First-principles data

r²SCAN run on a-Ga-Zn-O (cation ratio Ga:Zn = 1:5), 10 O atoms (those within 4 Å of the defect) at interstitial H (charge -1; as H on metal; nearest metals Zn at 1.7 Å, Ga at 1.8 Å, Zn at 2.2 Å, Zn at 3.0 Å and Zn at 3.1 Å) (remark: not checked against measurements; a learned potential made the glass; usually not the lowest form at this charge; without the cell's charged background, about 0.2 eV higher per unit of positive charge) finished: mean O 1s binding energy shift in the initial-state approximation, relative to the same atoms without the defect = -0.17 eV
r²SCAN run on amorphous In-Ga-Zn-O (In:Ga:Zn = 3:2:1), 10 O atoms (those within 4 Å of the defect) at an O vacancy (charge +2; the missing O was bonded to 4 In; nearest metals In at 2.3 Å, In at 2.5 Å, In at 2.6 Å, In at 2.9 Å and In at 3.2 Å) (remark: not checked against measurements; a learned potential made the glass; without the cell's charged background, about 0.2 eV higher per unit of positive charge) finished: mean O 1s binding energy shift in the initial-state approximation, relative to the same atoms without the defect = 0.32 eV
r²SCAN run on amorphous In-Ga-Zn oxide (In:Ga:Zn = 1:3:6), 14 O atoms (those within 4 Å of the defect) at an O vacancy holding two H (charge 0; as two H on metals; the missing O was bonded to 3 In and 1 Zn; nearest metals Zn at 2.3 Å, In at 2.3 Å, In at 2.4 Å, In at 2.5 Å and In at 3.0 Å) (remark: not checked against measurements; a learned potential made the glass) finished: mean O 1s binding energy shift in the initial-state approximation, relative to the same atoms without the defect = 0.00 eV
r²SCAN run on amorphous In-Ga-Zn-O (In:Ga:Zn = 1:2:1), 13 non-hydroxyl O atoms (those within 4 Å of the defect) at interstitial H (charge +1; as a hydroxyl; nearest metals Ga at 2.3 Å, Ga at 2.6 Å, In at 2.7 Å, Ga at 2.8 Å and In at 3.0 Å) (remark: not checked against measurements; a learned potential made the glass; without the cell's charged background, about 0.2 eV higher per unit of positive charge) finished: mean O 1s binding energy shift in the initial-state approximation, relative to the same atoms without the defect = 0.26 eV
r²SCAN run on a-In-Ga-O (cation ratio In:Ga = 1:2), 13 O atoms (those within 4 Å of the defect) at an O vacancy (charge +2; the missing O was bonded to 3 Ga; nearest metals Ga at 2.1 Å, Ga at 2.4 Å, Ga at 2.5 Å, In at 3.2 Å and Ga at 3.3 Å) (remark: not checked against measurements; a learned potential made the glass; without the cell's charged background, about 0.2 eV higher per unit of positive charge) finished: mean O 1s binding energy shift in the initial-state approximation, relative to the same atoms without the defect = 0.21 eV
r²SCAN run on amorphous In-Ga-Zn-O (In:Ga:Zn = 1:4:1), 13 O atoms (those within 4 Å of the defect) at an O vacancy (charge +2; the missing O was bonded to 1 In, 1 Ga and 1 Zn; nearest metals Zn at 2.2 Å, In at 2.4 Å, Ga at 2.7 Å, Ga at 3.2 Å and Ga at 3.8 Å) (remark: not checked against measurements; a learned potential made the glass; without the cell's charged background, about 0.2 eV higher per unit of positive charge) finished: mean O 1s binding energy shift in the initial-state approximation, relative to the same atoms without the defect = 0.21 eV
r²SCAN run on a-In-Zn-O (cation ratio In:Zn = 5:1), 11 non-hydroxyl O atoms (those within 4 Å of the defect) at interstitial H (charge +1; as a hydroxyl; nearest metals Zn at 2.4 Å, In at 2.6 Å, In at 2.7 Å, In at 3.0 Å and In at 3.1 Å) (remark: not checked against measurements; a learned potential made the glass; without the cell's charged background, about 0.2 eV higher per unit of positive charge) finished: mean O 1s binding energy shift in the initial-state approximation, relative to the same atoms without the defect = 0.15 eV
r²SCAN run on amorphous In-Ga-Zn-O (In:Ga:Zn = 2:1:3), 14 O atoms (those within 4 Å of the defect) at an O vacancy (charge +2; the missing O was bonded to 3 In and 1 Zn; nearest metals In at 2.1 Å, In at 2.4 Å, In at 2.7 Å, Zn at 2.8 Å and Zn at 3.4 Å) (remark: not checked against measurements; a learned potential made the glass; includes a lasting rearrangement of the glass; without the cell's charged background, about 0.2 eV higher per unit of positive charge) finished: mean O 1s binding energy shift in the initial-state approximation, relative to the same atoms without the defect = 0.09 eV
PBEsol on HSE06 geometries run on HfO₂/SiO₂/Si₀.₅Ge₀.₅(001) (channel strained to Si), model's 24 O atoms bonded to two Si in the amorphous SiO2 on the channel's upper face in a stack (remark: atoms' shifts narrowly missed their lab check; one small model of the interface; the alloy is an ordered stand-in) finished: mean initial-state O 1s chemical shift referenced to the average binding energy in the interior of the amorphous SiO₂ on the upper channel surface = 0.00 eV, lowest O 1s binding energy shift in the initial-state approximation with respect to the average line position within the amorphous SiO₂ on top of the channel = -0.24 eV, maximum initial-state contribution to the O 1s chemical shift with respect to the interior average of the amorphous SiO₂ on the channel's upper surface = 0.41 eV
r²SCAN run on a-Ga-Zn-O (cation ratio Ga:Zn = 2:1), 13 O atoms (those within 4 Å of the defect) at an O vacancy with one H 2.3 Å away (charge -1; as H on metal; the missing O was bonded to 2 Ga and 1 Zn; the metals nearest to the vacant site are Zn at 1.2 Å, Ga at 1.7 Å, Ga at 2.5 Å, Ga at 3.0 Å and Ga at 3.1 Å) (remark: not checked against measurements; a learned potential made the glass; metals trap two of the electrons; without the cell's charged background, about 0.2 eV higher per unit of positive charge) finished: mean O 1s binding energy shift in the initial-state approximation, relative to the same atoms without the defect = -0.19 eV
r²SCAN run on a-In-Zn-O (cation ratio In:Zn = 1:3), 11 O atoms (those within 4 Å of the defect) at an O vacancy (charge +2; the missing O was bonded to 1 In and 3 Zn; nearest metals Zn at 2.3 Å, In at 2.3 Å, Zn at 2.6 Å, Zn at 2.7 Å and Zn at 2.7 Å) (remark: not checked against measurements; a learned potential made the glass; without the cell's charged background, about 0.2 eV higher per unit of positive charge) finished: mean O 1s binding energy shift in the initial-state approximation, relative to the same atoms without the defect = 0.24 eV
r²SCAN run on amorphous In-Ga-Zn-O (In:Ga:Zn = 3:1:1), 11 O atoms (those within 4 Å of the defect) at interstitial H (charge -1; as H on metal; nearest metals Zn at 1.6 Å, In at 2.3 Å, In at 2.6 Å, Zn at 3.7 Å and Ga at 3.7 Å) (remark: not checked against measurements; a learned potential made the glass; usually not the lowest form at this charge; includes a lasting rearrangement of the glass; without the cell's charged background, about 0.2 eV higher per unit of positive charge) finished: mean O 1s binding energy shift in the initial-state approximation, relative to the same atoms without the defect = -0.13 eV
PBEsol on HSE06 geometries run on interface model of orthorhombic HfO₂(100) on a-Al₂O₃, model's 4 O atoms bonded to four Al in the amorphous Al2O3 in a stack (remark: atoms' shifts narrowly missed their lab check; one small model of the interface) finished: average initial-state O 1s core-level shift relative to the mean binding energy inside the amorphous Al₂O₃ = 0.28 eV, lowest value of the initial-state O 1s core-level shift (CLS) with the mean line inside the a-Al₂O₃ layer taken as zero = -0.01 eV, maximum O 1s binding-energy shift in the initial-state approximation, referenced to the mean in the amorphous Al₂O₃ interior = 0.54 eV
r²SCAN run on amorphous In-Ga-Zn-O (In:Ga:Zn = 2:3:1), 11 non-hydroxyl O atoms (those within 4 Å of the defect) at interstitial H (charge -1; as a hydroxyl; nearest metals Zn at 2.4 Å, In at 2.5 Å, In at 2.5 Å, Ga at 2.7 Å and Ga at 2.7 Å) (remark: not checked against measurements; a learned potential made the glass; metals trap two of the electrons, and in HSE06 such forms are almost never as stable as charge +1; without the cell's charged background, about 0.2 eV higher per unit of positive charge) finished: mean O 1s binding energy shift in the initial-state approximation, relative to the same atoms without the defect = -0.07 eV
r²SCAN run on amorphous In-Ga-Zn oxide (In:Ga:Zn = 1:3:2), 14 O atoms (those within 4 Å of the defect) at an O vacancy holding one H (charge -1; as H on metal; the missing O was bonded to 2 Ga and 2 Zn; nearest metals Ga at 1.8 Å, Zn at 2.2 Å, Ga at 2.4 Å, Zn at 3.3 Å and Ga at 3.6 Å) (remark: not checked against measurements; a learned potential made the glass; metals trap two of the electrons, and in HSE06 such forms are almost never as stable as charge +1; without the cell's charged background, about 0.2 eV higher per unit of positive charge) finished: mean O 1s binding energy shift in the initial-state approximation, relative to the same atoms without the defect = -0.03 eV
r²SCAN run on a-In-Ga-O (cation ratio In:Ga = 2:1), 11 O atoms (those within 4 Å of the defect) at interstitial H (charge -1; as H on metal; nearest metals Ga at 1.8 Å, In at 1.9 Å, Ga at 2.5 Å, Ga at 2.9 Å and Ga at 3.1 Å) (remark: not checked against measurements; a learned potential made the glass; usually not the lowest form at this charge; without the cell's charged background, about 0.2 eV higher per unit of positive charge) finished: mean O 1s binding energy shift in the initial-state approximation, relative to the same atoms without the defect = -0.16 eV